DFT results

Q: What does HISS give for tetragonal BiNi₆V (space group P4/mmm, #123)?
A: The calculated band gap is 0.00 eV.